{"formula": "HfSeTe", "sg": "P3m1", "case": "isolated sheet, 1-layer-thick film", "xc": "PBE+D3(BJ)", "work function Φ [eV]": 4.72}
{"formula": "MoAlB MAB phase", "sg": "Cmcm", "case": "(001) surface, 10.8 Å film", "xc": "DFT-PBEsol", "work function Φ [eV]": 4.39}
{"formula": "MoReS2Se2", "sg": "Cm", "case": "isolated sheet, 1-layer-thick film", "xc": "DFT (LDA)", "remark": "doubtful", "work function Φ [eV]": 4.97}
{"formula": "PtNiAl3", "sg": "P3m1", "case": "(11-20) surface plane, slab thickness = 4.1 Å", "xc": "DFT (LDA)", "work function Φ [eV]": 4.91}
{"formula": "HfSn2Te4SSe", "case": "isolated sheet", "xc": "DFT-r2SCAN", "remark": "doubtful", "work function Φ [eV]": 5.51}
{"formula": "AgCu6", "sg": "C2/m", "case": "(001) surface plane, slab thickness = 5.7 Å", "xc": "DFT (LDA)", "work function Φ [eV]": 4.56}
{"formula": "PtTe", "sg": "P63/mmc", "case": "(10-10) surface plane, slab thickness = 18.3 Å", "xc": "DFT-PBEsol", "work function Φ [eV]": 4.70}
{"formula": "ε-Ti2N", "sg": "P42/mnm", "case": "(100) surface, 5.0 Å film", "xc": "DFT-PBE", "work function Φ [eV]": 3.35}
{"formula": "cubic vanadium carbide", "case": "(001) surface plane, slab thickness = 16.5 Å", "xc": "DFT-r2SCAN", "work function Φ [eV]": 4.25, "lab value": "VC (Fm-3m): work function 3.85 eV (298 K)"}
{"formula": "NaCl-type lutetium monosulfide", "case": "(001) surface plane, slab thickness = 10.6 Å", "xc": "r2SCAN+D3(BJ)+SOC", "work function Φ [eV]": 2.33}
{"formula": "FeB-type zirconium monogermanide", "case": "(010) surface plane, slab thickness = 7.9 Å", "xc": "AM05", "work function Φ [eV]": 3.48}
{"formula": "BaCoFeAs2", "sg": "I-4m2", "case": "(100) surface plane, slab thickness = 3.9 Å", "xc": "BLYP", "remark": "doubtful", "work function Φ [eV]": 3.69}
{"formula": "CuAl2S4", "sg": "R3m", "case": "isolated sheet, 2L", "xc": "PBE+D3(BJ)", "remark": "doubtful", "work function Φ [eV]": 6.64}
{"formula": "WNbSi4", "sg": "I41/amd", "case": "(001) surface plane, slab thickness = 12.0 Å", "xc": "DFT-PBEsol", "work function Φ [eV]": 4.32}
{"formula": "Ta2NbGe6", "sg": "C222", "case": "(001) surface plane, slab thickness = 6.8 Å", "xc": "r2SCAN+SOC", "work function Φ [eV]": 4.43}
{"formula": "CaLa5", "sg": "C2/m", "case": "(010) surface plane, slab thickness = 3.8 Å", "xc": "DFT-PBEsol", "work function Φ [eV]": 1.95}
{"formula": "ordered Ta0.5Nb0.5P", "sg": "Imm2", "case": "(100) surface plane, slab thickness = 10.0 Å", "xc": "DFT-PBEsol", "work function Φ [eV]": 4.69}
{"formula": "Zr3WRu2Si3", "sg": "Amm2", "case": "(010) surface plane, slab thickness = 11.9 Å", "xc": "DFT-r2SCAN", "work function Φ [eV]": 3.95}
{"formula": "rock-salt TiC", "sg": "Fm-3m", "case": "(110) surface, 15.3 Å film", "xc": "DFT-PBEsol", "work function Φ [eV]": 3.99, "lab value": "work function 3.7 eV ((110) face)"}
{"formula": "MgW", "sg": "Cmmm", "case": "(100) surface, 10.1 Å film", "xc": "DFT-PBE", "work function Φ [eV]": 3.57}
{"formula": "Ta4C5", "sg": "I4/m", "case": "(001) surface plane, slab thickness = 8.8 Å", "xc": "optB86b-vdW", "work function Φ [eV]": 4.75}
{"formula": "tetrataenite (NiFe)", "case": "(110) surface plane, slab thickness = 5.2 Å", "xc": "DFT-PBEsol", "work function Φ [eV]": 4.76}
{"formula": "orthorhombic cobalt monophosphide", "case": "(100) surface plane, slab thickness = 10.0 Å", "xc": "DFT-PBEsol", "work function Φ [eV]": 5.19}
{"formula": "CeRuPO", "sg": "P4/nmm", "case": "(100) surface plane, slab thickness = 4.0 Å", "xc": "DFT-PBEsol", "work function Φ [eV]": 4.24}
{"formula": "CoNiAl2", "sg": "P21", "case": "(100) surface, 13.7 Å film", "xc": "WC", "work function Φ [eV]": 4.43}
{"formula": "ordered W0.5Mo0.5Si2", "sg": "C2/m", "case": "(100) surface plane, slab thickness = 3.9 Å", "xc": "DFT-PBE", "work function Φ [eV]": 4.38}
{"formula": "Ta2AsP", "case": "(11-20) film, about 10 Å thick, with Bi for the outermost As", "xc": "r2SCAN+SOC", "work function Φ [eV]": 4.12}
{"formula": "VSnS4", "sg": "C2/m", "case": "isolated sheet, 1-layer-thick film", "xc": "PBE+D3(BJ)", "work function Φ [eV]": 5.94}
{"formula": "TaTiRu2", "case": "(110)-cut slab, about 9 Å thick, with aluminum in place of the outermost ruthenium", "xc": "DFT-PBE", "work function Φ [eV]": 4.38}
{"formula": "PbSnGeTe4", "sg": "R3m", "case": "isolated sheet, 2L", "xc": "DFT (LDA)", "remark": "doubtful", "work function Φ [eV]": 5.43}
{"formula": "NiCuAl2", "sg": "P4/mmm", "case": "(110) surface plane, slab thickness = 8.2 Å", "xc": "DFT-PBE", "work function Φ [eV]": 4.70}
{"formula": "tungsten dinitride (WN2)", "sg": "P-6m2", "case": "(11-20) surface plane, slab thickness = 5.8 Å", "xc": "DFT (LDA)", "work function Φ [eV]": 4.18}